Computed values

When Pb on Hf's site in monoclinic HfO2 [P21/c] (charge -1, spin 1/2, about C1 symmetry, nucleus: Pb with 7 O at 2.16 to 2.46 Å, part of the defect and with the most spin) is calculated with hybrid DFT (HSE06) (remark: this charge is never the stable one), the Voronoi spin population of the atom is 0.346 electrons, the integrated s spin density inside the atomic PAW sphere is 0.363 electrons, the integrated p spin density inside the atomic PAW sphere is 0.001 electrons and the N_d↑ − N_d↓ in the atom's PAW sphere is 0.001 electrons.
When the complex formed by antisite carbon on the silicon sublattice and silicon-site scandium in 4H-silicon carbide (4H polytype, charge 0, spin 1/2, on the hexagonal site of Si and the quasi-cubic site of Si, about Cs symmetry, nucleus: Si with 4 C at 1.84 to 1.88 Å, 1.86 Å from the atom with the most spin, mean of 2 alike) is calculated with PBEsol on HSE06 geometries, the Voronoi spin population of the atom is 0.014 electrons.